DFT results

Q: What does PBEsol on HSE06 geometries give for an Ir-for-Hf substitution (Ir_{Hf}) in baddeleyite-type HfO2 (charge +2, spin 3/2, about C1 symmetry, nucleus: Hf with 7 O at 2.03 to 2.23 Å, 3.21 Å from the atom with the most spin) (remark: hardly checked against measurements for such a metal; the ground state is unsure; the isotropic part lacks core polarization)?
A: The Hf-177 isotropic HFCC is 7.04 MHz and the ¹⁷⁷Hf anisotropic hyperfine parameter b (A∥ = a + 2b) is 1.03 MHz.